Calculated properties

a free-standing (010) film of 6 cation layers cut from polar orthorhombic (Pca21) Hf0.5Zr0.5O2, polar axis c, Hf and Zr in alternate planes, 2×1 cell, bare, doped with 2 N for O and 1 O vacancy per 53 Å² cell, dopants in the middle layers by one-shot HSE06 on r2SCAN+rVV10 orbitals and geometries (remark: not checked against measurements; the doped film is only metastable; the k-mesh can miss a band edge) → two-surface average ionization energy (IE) 8.61 eV, EA (average of both surfaces) 3.88 eV, calculated energy gap (counting any surface states) 4.74 eV
substrate-free HfO2 film 8 cation layers thick, cut parallel to the (112) plane of the tetragonal P42/nmc crystal, indexed on a 3.6 × 3.6 × 5.2 Å cell, at +3% biaxial strain, bare by one-shot HSE06 on r2SCAN+rVV10 orbitals and geometries (remark: this method missed its lab check; it may have no barrier to the lower form; only metastable; the k-mesh can miss a band edge) → IE from the bulk valence band edge (two-face mean) 7.01 eV
unsupported (101) thin film of I41/amd anatase TiO2 with a thickness of 4 metal-atom layers, 2×1 cell, with 1 × (3 O replaced by 2 N) on each face per 39 Å² cell by r2SCAN+rVV10 (remark: the same calculation in HSE06 missed its lab check; the k-mesh can miss a band edge) → IE from the bulk valence band edge (two-face mean) 6.78 eV
a free-standing (001) film of 6 cation layers cut from monoclinic (P21/c) Hf0.5Zr0.5O2, Hf and Zr in alternate planes, 2×1 cell, bare, doped with 1 Be for Hf and 1 O vacancy per 53 Å² cell, dopants in the outermost cation layer at the face with the lower vacuum level before doping by one-shot HSE06 on r2SCAN+rVV10 orbitals and geometries (remark: not checked against measurements; the k-mesh can miss a band edge) → surface ionization energy, face with the higher undoped-film vacuum level 8.49 eV, ionization energy of the face with the lower pre-doping vacuum level 7.79 eV, electron affinity on the side that had the higher vacuum level in the undoped film 3.26 eV, electron affinity at the face with the lower vacuum level before doping 2.55 eV, calculated energy gap (counting any surface states) 5.24 eV
P-3m1 hexagonal La2O3 (10-10) film, free-standing, 4 cation layers, indexed on a 3.9 × 3.9 × 6.1 Å cell, 2×1 cell, with 2 HF taken up on each face per 48 Å² cell by r2SCAN+rVV10 (remark: the same calculation in HSE06 missed its lab check; sensitive to the arrangement of H; the k-mesh can miss a band edge) → IE from the bulk valence band edge (two-face mean) 6.00 eV
free-standing ZrO2 slab (parent phase: monoclinic P21/c, orientation: (-111), cation layers: 3), with 4 H2O taken up on each face per 44 Å² cell by one-shot HSE06 on r2SCAN+rVV10 orbitals and geometries (remark: this method missed its lab check; some molecules are loosely bound and turn easily; sensitive to the arrangement of H; the k-mesh can miss a band edge) → depth of the bulk valence band maximum below the higher of the two surface vacuum levels 6.37 eV